Calculated properties

* TaMo3 (P4/mmm), V substituting for Mo (site 1 of 4), 1 in 24: HSE substitution energy 0.37 eV
* Hg2Zn2STe3 (Cm), Sb substituting for Zn (next to 4 Te), 1 in 8: HSE (remark: doubtful: it includes the strain energy of another functional's geometry) substitution energy 2.91 eV
* ZrSc2N3 (P-3m1, trigonal), Pb incorporated on the Zr sublattice (Pb_Zr), 1 in 4: r²SCAN+SOC substitution energy 7.76 eV
* ordered Hf0.25Zr0.75S0.25Te1.75 (P3m1, trigonal), Lu incorporated on the Hf sublattice (Lu_Hf), 1 in 4: r²SCAN+D3(BJ)-ATM substitution energy -0.65 eV
* CoFe7 (Pmmm, orthorhombic), Ga incorporated on the Co sublattice (Ga_Co), 1 in 4: MACE-MPA-0 (machine-learned potential) substitution energy -0.11 eV
* Au11PtSr (P-1, triclinic), Cu incorporated on the Au sublattice (Cu_Au) (next to 11 Au, 1 Pt and 1 Sr), 1 in 22: HSE substitution energy 0.04 eV
* ordered Hf0.75Zr0.25N (P-6m2, hexagonal), S incorporated on the N sublattice (S_N) (next to 6 Hf), 1 in 16: GGA-PBEsol (remark: doubtful) substitution energy 2.67 eV
* HfCo2Si2 (I4/mmm, tetragonal), Re incorporated on the Si sublattice (Re_Si), 1 in 10: SCAN (remark: doubtful: it includes the strain energy of another functional's geometry) substitution energy 3.26 eV
* M'-YTaO4 (P2/c), Mo substituting for Ta, 1 in 4: r²SCAN substitution energy 3.90 eV
* skippenite (Bi2Se2Te) (R-3m, rhombohedral), Ge incorporated on the Te sublattice (Ge_Te), 1 in 7: DFT-LDA substitution energy 2.03 eV
* Mg2Si (Pnma), Ba substituting for Mg (12-fold site), 1 in 16: optPBE-vdW substitution energy 0.69 eV
* AlCo4Nb (F-43m, cubic), Ge incorporated on the Al sublattice (Ge_Al), 1 in 4: PET-OMat-S (machine-learned potential) substitution energy 1.05 eV
* Ba2Mg17 (R-3m), Ca substituting for Ba, 1 in 4: DFT-LDA (remark: doubtful: it includes the strain energy of another functional's geometry) substitution energy 0.50 eV
* Co3Ru3Ta2 (P-4m2, tetragonal), Nb incorporated on the Ta sublattice (Nb_Ta) (next to 8 Co and 4 Ru), 1 in 8: DFT-LDA (remark: doubtful: it includes the strain energy of another functional's geometry) substitution energy 0.34 eV
* Zr6RhSn (Pm-3), Cu substituting for Rh, 1 in 4: r²SCAN+SOC substitution energy 1.23 eV
* double perovskite WFeBa2O6 (Fm-3m, cubic), Au incorporated on the Fe sublattice (Au_Fe), 1 in 4: r²SCAN (remark: doubtful: the run may have ended in a false, metastable or unconverged electronic or spin state) substitution energy 4.59 eV
* Zr2IrNi3Si4 (P-4m2), Ta substituting for Zr, 1 in 8: r²SCAN+SOC substitution energy 2.04 eV
* Mg3Rh2PdIn3 (P-62m), Ag substituting for Rh, 1 in 6: DFT-LDA (remark: doubtful: it includes the strain energy of another functional's geometry) substitution energy 0.66 eV
* In3S4 (I41/amd, tetragonal), Sn incorporated on the In sublattice (Sn_In) (6-fold site), 1 in 12: HSE (remark: doubtful: this method may have relaxed the cell to another structure than the given one) substitution energy 0.11 eV
* Sn2Si3 (Cm), As substituting for Sn (site 1 of 4), 1 in 12: vdW-DF3-opt2 (remark: doubtful: it includes the strain energy of another functional's geometry) substitution energy 0.41 eV
* Ga2Au2Y (I4/mmm, tetragonal), Al incorporated on the Ga sublattice (Al_Ga), 1 in 10: PET-OMAD-S (machine-learned potential) substitution energy -0.30 eV
* Nb3Ru5B2 (P4/mbm), Cl substituting for B, 1 in 8: HSE substitution energy 6.18 eV
* YB6 (Pm-3m, cubic), Te incorporated on the B sublattice (Te_B), 1 in 24: vdW-DF3-opt1 (remark: doubtful: it includes the strain energy of another functional's geometry) substitution energy 6.68 eV
* ordered In0.5Al0.5As0.25Sb0.75 (Cm, monoclinic), Te incorporated on the As sublattice (Te_As) (next to 3 Al and 1 In), 1 in 6: r²SCAN+D3(BJ)-ATM (remark: doubtful: it includes the strain energy of another functional's geometry) substitution energy 0.39 eV